Simulation summary

formula & symmetry & functional & result \\
\hline
ZrYAs & I4/mmm & r2SCAN meta-GGA & average volume of yttrium atoms by Bader partitioning 17.5 Å3; average volume of zirconium atoms by Bader partitioning 18.8 Å3; average volume of arsenic atoms by Bader partitioning 30.2 Å3 \\
Np2LiNa3Se6 & C2/m & r²SCAN+rVV10 & Np–Se nearest-neighbor distance 2.82 Å; Li–Se nearest-neighbor distance 2.89 Å; Na–Se nearest-neighbor distance 2.96 Å \\